Calculated properties

According to r²SCAN+rVV10, H2 adsorbed on silanol-terminated α-cristobalite SiO2(101), 4.9 single (non-geminal) silanols per nm² (coverage 0.61 per nm², intact) has a net Bader charge of the adsorbate of 0.00 e and a vacuum energy level shift on adsorption of -0.02 eV.
At the rev-vdW-DF2 level, B* on Ru(10-11) shows a net Bader charge of the adsorbate of -0.14 e, an adsorption-induced work function change at a coverage of one adsorbate per 0.93 nm² of 0.09 eV and a top harmonic vibrational frequency of the adsorbed species of 564 cm^-1.
At the rev-vdW-DF2 level, atomic Si adsorbed on Al/Ir-terminated IrAl(110) shows a net Bader charge of the adsorbate of 0.71 e, an adsorption-induced work function change at a coverage of one adsorbate per 1.02 nm² of -0.14 eV and a top harmonic vibrational frequency of the adsorbed species of 325 cm^-1.
At the rev-vdW-DF2 level, a single Ir atom adsorbed on Ir(211) with 5.5 preadsorbed H atoms per nm² (1.09 nm² cell) shows a net Bader charge of the adsorbate of -0.03 e, a change in surface work function after adsorption of -0.23 eV and a top harmonic vibrational frequency of the adsorbed species of 152 cm^-1.
At the rev-vdW-DF2 level, CH3CH2CHC on W(110) shows a net Bader charge of the adsorbate of -1.17 e, an adsorption-induced work function change at a coverage of one adsorbate per 1.14 nm² of -0.45 eV and a top harmonic vibrational frequency of the adsorbed species of 3013 cm^-1.
According to r²SCAN+rVV10, Hf(OtBu)4 adsorbed on β-Si3N4(0001) with 6.0 NH2 and 6.0 NH per nm² (coverage 0.67 per nm², intact) has a net Bader charge of the adsorbate of -0.02 e and a vacuum energy level shift on adsorption of -0.35 eV.
According to r²SCAN+rVV10, SiH2Cl2/H/Si0.5Ge0.5(100)-(2×1) with 1 ML H, i.e. one H per surface dimer atom (coverage 0.82 per nm², intact) (remark: one random arrangement of the alloy) has a net Bader charge of the adsorbate of -0.02 e and a vacuum energy level shift on adsorption of 0.23 eV.
At the r²SCAN+rVV10 level, aniline adsorbed on bare NiAl(110) (coverage 1.08 per nm², intact) shows a net Bader charge of the adsorbate of -0.07 e and a Φ(with adsorbate) − Φ(without adsorbate) of -1.12 eV.
According to r²SCAN+rVV10, Si(OEt)4 adsorbed on bare CoSi2(111), ending in a Si-Co-Si trilayer (coverage 0.91 per nm², intact) has a net Bader charge of the adsorbate of -1.09 e and a Φ(with adsorbate) − Φ(without adsorbate) of -2.01 eV.
According to rev-vdW-DF2, Mo((CH3)3CN)2(N(CH3)2) adsorbed on Mo(111) has a net Bader charge of the adsorbate of -1.23 e, an adsorption-induced work function change at a coverage of one adsorbate per 1.55 nm² of -0.78 eV and a top harmonic vibrational frequency of the adsorbed species of 3060 cm^-1.
According to rev-vdW-DF2, CHCHCHCCHCHC on Rh(211) has a net Bader charge of the adsorbate of -0.87 e, an adsorption-induced work function change at a coverage of one adsorbate per 1.07 nm² of -0.70 eV and a top harmonic vibrational frequency of the adsorbed species of 3026 cm^-1.
According to rev-vdW-DF2, CHCHCHCHCH adsorbed on N/Ti-terminated TiN(100) has a net Bader charge of the adsorbate of -1.24 e, an adsorption-induced work function change at a coverage of one adsorbate per 1.07 nm² of 0.79 eV and a top harmonic vibrational frequency of the adsorbed species of 2947 cm^-1.